First-principles data

Q: What does hybrid DFT (HSE06) give for Cu4MnSe4 in I-42m?
A: The magnetic moment is 0.34 μB per atom.

Q: What does DFT (PBEsol) give for a Zr2PdGa(110) slab in P4/mmm (slab thickness = 10.7 Å)?
A: The density of states within about 0.2 eV of the Fermi level is 0.826 states/eV per atom.

Q: What does HSE12 give for a ZrPtGa2(001) slab in Pnma (slab thickness = 9.8 Å) (remark: doubtful: it includes the strain energy of another functional's geometry)?
A: The surface energy is 2.06 J/m².

Task: estimate the SevenNet-0 (machine-learned potential) result for a Mn6Co5Pt(001) slab in Immm (slab thickness = 6.1 Å).
Answer: surface energy 1.57 J/m²

Task: estimate the hybrid DFT (HSE06) result for a K4H3F(100) slab in I4/mmm (slab thickness = 13.7 Å).
Answer: surface energy 0.15 J/m²

Task: estimate the r2SCAN+D3(BJ) result for an atomically thin sheet of CdCl2-type cadmium bromide (5 monolayers).
Answer: electron affinity 4.03 eV

Task: estimate the DFT (r2SCAN) result for As at the Te position (AsTe) (next to 3 Hf) in a sheet of Hf3SnSe6Te2 (1 out of 6).
Answer: substitution energy 1.23 eV

Q: What does DFT (LDA) give for the (100) surface of MgAg8In2 in C2/m (14.3 Å film) (remark: doubtful: it includes the strain energy of another functional's geometry)?
A: The surface energy is 1.07 J/m².